First-principles data

Q: What does GGA-PBE give for ordered Na0.5Li0.5ScS2 (space group #123)?
A: The energy of formation is -1.61 eV per atom.

Q: What does rev-vdW-DF2 give for Ti3MoS2Se6 (space group #156)?
A: The energy of formation is -1.00 eV per atom.

Q: What does TPSS give for TlAlPAs (space group #31) (remark: doubtful: it includes the strain energy of another functional's geometry)?
A: The energy of formation is -0.13 eV per atom.

Q: What does GGA-PBE give for Y2BiAlO6 (space group #225)?
A: The energy of formation is -2.13 eV per atom.

Task: estimate the GGA-PBEsol result for TaVN (space group #129).
Answer: energy of formation -1.00 eV per atom

Task: estimate the GGA-PBE result for GeSi11 (space group C2).
Answer: energy of formation 0.01 eV per atom

Q: What does r²SCAN give for rock-salt SnP (space group Fm-3m) (remark: doubtful: it includes the strain energy of another functional's geometry)?
A: The energy of formation is -0.01 eV per atom.

Task: estimate the PET-MAD-S 1.6 (machine-learned potential) result for SnGeSeTe (space group Pm) (remark: doubtful: it includes the strain energy of another functional's geometry).
Answer: energy of formation -0.20 eV per atom

Task: estimate the PBE+D3(BJ) result for MoReS2Te2 (space group #187).
Answer: energy of formation -0.29 eV per atom

Q: What does LAK give for Sr2MgSn2O7 (space group #113) (remark: doubtful: it includes the strain energy of another functional's geometry)?
A: The energy of formation is -2.44 eV per atom.

Q: What does GGA-PBE give for La2Mn5C4 (space group Fmmm)?
A: The energy of formation is -0.12 eV per atom.

Q: What does GGA-PBE give for CaFeOS (space group #47)?
A: The energy of formation is -1.32 eV per atom.

Task: estimate the PET-OMat-S (machine-learned potential) result for ordered CsPbCl1.5Br1.5 (space group #115).
Answer: energy of formation -1.56 eV per atom

Task: estimate the GGA-PBEsol result for AlBNSb (space group #160).
Answer: energy of formation 0.05 eV per atom

Q: What does PET-MAD-S 1.6 (machine-learned potential) give for ordered AgSn0.5Si0.5 (space group #31)?
A: The energy of formation is 0.28 eV per atom.

Task: estimate the GGA-PBEsol result for LuNbO4 (space group #115).
Answer: energy of formation -3.06 eV per atom

Task: estimate the PBE+U result for Gd2IrSi3 (space group #191).
Answer: energy of formation -0.89 eV per atom

Q: What does GGA-PBEsol give for GaB3SbAs3 (space group #46)?
A: The energy of formation is 0.21 eV per atom.

Q: What does rev-vdW-DF2 give for Cd4SSeTe2 (space group Pm)?
A: The energy of formation is -0.38 eV per atom.

Task: estimate the DFT-LDA result for Ta6GeSi (space group Pm-3) (remark: doubtful: it includes the strain energy of another functional's geometry).
Answer: energy of formation -0.23 eV per atom

Task: estimate the RPBE result for ZrSi2N4 (space group I-42d).
Answer: energy of formation -0.95 eV per atom

Task: estimate the DFT-LDA result for Bi3AlO6 (space group R3) (remark: doubtful: it includes the strain energy of another functional's geometry).
Answer: energy of formation -1.80 eV per atom

Task: estimate the DFT-LDA result for SbF3 (space group #221).
Answer: energy of formation -2.24 eV per atom
When SbF3 (orthorhombic, Ama2) is measured, the formation enthalpy is -915.5 kJ/mol (298 K).

Q: What does SevenNet-0 (machine-learned potential) give for ordered GeHf0.5Ti0.5O3 (space group #107)?
A: The energy of formation is -2.29 eV per atom.

Q: What does GGA-PBEsol give for B20 MnSi (remark: doubtful: it includes the strain energy of another functional's geometry)?
A: The energy of formation is -0.56 eV per atom.
As measured, it has a formation enthalpy of -14.48 kcal/mol, or -0.314 eV/atom (298 K).

Q: What does PET-OMAD-S (machine-learned potential) give for half-Heusler LuAuSn?
A: The energy of formation is -0.82 eV per atom.

Task: estimate the GGA-PBEsol result for MnNi2 (space group #139) (remark: not the ground state).
Answer: energy of formation 0.00 eV per atom

Q: What does DFT-LDA give for MoCo3GeSi3 (space group R3)?
A: The energy of formation is -0.35 eV per atom.

Q: What does SevenNet-0 (machine-learned potential) give for ordered CoBr1.5I0.5 (space group #187)?
A: The energy of formation is -0.13 eV per atom.

Task: estimate the r²SCAN result for Fe2Co3Cu3 (space group #99) (remark: doubtful: it includes the strain energy of another functional's geometry).
Answer: energy of formation 0.07 eV per atom

Q: What does PBE+D3(BJ) give for AlTaS2Se2 (space group Pm)?
A: The energy of formation is -0.87 eV per atom.

Q: What does GGA-PBE give for NiPdSi2 (space group P21/m)?
A: The energy of formation is -0.50 eV per atom.